DFT results

Calculations on monoclinic AgPd2S4 (No. 10) with MACE-MPA-0 (machine-learned potential) yield a shear modulus (Hill average) of 15.91 GPa, a Young's modulus (Hill average) of 44.42 GPa, a Poisson's ratio (Hill average) of 0.396, a longitudinal speed of sound in a polycrystal of 4.142 km/s, a transverse speed of sound in a polycrystal of 1.716 km/s and an elastic Debye temperature of 214.0 K.
Calculations on cubic Fe3ZnS4 (No. 215) with MACE-MPA-0 (machine-learned potential) (remark: not the ground state) yield a shear modulus (Hill average) of 12.15 GPa, a Young's modulus (Hill average) of 32.93 GPa, an elastic constant C11 of 66.47 GPa, an elastic constant C12 of 23.79 GPa, an elastic constant C44 of 8.17 GPa and a Poisson's ratio (Hill average) of 0.356.
With PET-MAD-S 1.6 (machine-learned potential), we obtain for monoclinic Sn3Ge5Si6 (No. 8) a shear modulus (Hill average) of 39.10 GPa, a Young's modulus (Hill average) of 97.94 GPa, a Poisson's ratio (Hill average) of 0.252, a Vickers hardness (empirical estimate) of 5.904 GPa, a longitudinal speed of sound in a polycrystal of 5.162 km/s and a transverse speed of sound in a polycrystal of 2.971 km/s.
Calculations on orthorhombic GaHg5Mn2 (No. 55) with DFT-PBEsol (remark: not the ground state) yield a shear modulus (Hill average) of 14.09 GPa, a Young's modulus (Hill average) of 39.24 GPa, a Poisson's ratio (Hill average) of 0.392, a longitudinal speed of sound in a polycrystal of 2.518 km/s, a transverse speed of sound in a polycrystal of 1.060 km/s and an elastic Debye temperature of 132.4 K.
Calculations on orthorhombic GaZn4Y (No. 65) with PET-OMat-S (machine-learned potential) yield a shear modulus (Hill average) of 37.40 GPa, a Young's modulus (Hill average) of 95.82 GPa, a Poisson's ratio (Hill average) of 0.281, a longitudinal speed of sound in a polycrystal of 4.300 km/s, a transverse speed of sound in a polycrystal of 2.373 km/s and an elastic Debye temperature of 303.2 K.
With PET-OMat-S (machine-learned potential), we obtain for cubic LiRu2Nb (No. 225) (at the lattice parameters of NbRu2Zn) a shear modulus (Hill average) of 50.54 GPa, a Young's modulus (Hill average) of 136.8 GPa, an elastic constant C11 of 212.9 GPa, an elastic constant C12 of 125.7 GPa, an elastic constant C44 of 55.82 GPa and a Poisson's ratio (Hill average) of 0.353.
Calculations on Mn2Fe3Ga3 (Pmmm) with MACE-MPA-0 (machine-learned potential) yield a shear modulus (Hill average) of 47.77 GPa, a Young's modulus (Hill average) of 126.8 GPa, a Poisson's ratio (Hill average) of 0.327, a longitudinal speed of sound in a polycrystal of 4.871 km/s, a transverse speed of sound in a polycrystal of 2.471 km/s and an elastic Debye temperature of 351.5 K.
Calculations on CrAu3 (Pm-3m) with PET-OMat-S (machine-learned potential) yield a shear modulus (Hill average) of 22.25 GPa, a Young's modulus (Hill average) of 62.80 GPa, an elastic constant C11 of 133.7 GPa, an elastic constant C12 of 109.8 GPa, an elastic constant C44 of 33.71 GPa and a Poisson's ratio (Hill average) of 0.411.
With r2SCAN+D3(BJ), we obtain for C6H11NO5 (P1) a shear modulus (Hill average) of 10.67 GPa, a Young's modulus (Hill average) of 27.75 GPa and a Poisson's ratio (Hill average) of 0.300.
With PET-OMAD-S (machine-learned potential), we obtain for monoclinic PtPdHf10 (No. 12) a shear modulus (Hill average) of 40.12 GPa, a Young's modulus (Hill average) of 107.2 GPa, a Poisson's ratio (Hill average) of 0.337, a longitudinal speed of sound in a polycrystal of 3.377 km/s, a transverse speed of sound in a polycrystal of 1.676 km/s and an elastic Debye temperature of 205.6 K.
With SevenNet-l3i5 (machine-learned potential), we obtain for rhombohedral GaCo3Mg2 (No. 166) a shear modulus (Hill average) of 40.18 GPa, a Young's modulus (Hill average) of 106.8 GPa, an elastic constant C11 of 164.7 GPa, an elastic constant C12 of 77.25 GPa, an elastic constant C13 of 72.74 GPa and an elastic constant C33 of 163.3 GPa.
With PET-OMat-S (machine-learned potential), we obtain for orthorhombic CdErCsSe3 (No. 63) a shear modulus (Hill average) of 12.89 GPa, a Young's modulus (Hill average) of 32.27 GPa, a Poisson's ratio (Hill average) of 0.252, a longitudinal speed of sound in a polycrystal of 2.655 km/s, a transverse speed of sound in a polycrystal of 1.528 km/s and an elastic Debye temperature of 158.2 K.